Calculated properties

compound  case  functional  ground-state q_Bader(Mo) [e]  QTAIM charge of Mo in the presence of the core hole, including the hole's charge [e]
Mo(110), with half a layer of O in threefold hollows (2×1)  surface Mo atom (bonded to 2 O and 10 Mo, and to O of the adsorbate; 1.1 Å below the adsorbate-free surface's top heavy atom) beside intact adsorbed acetone, coverage 0.89 per nm²  r2SCAN on r2SCAN+rVV10 geometries  0.75  0.29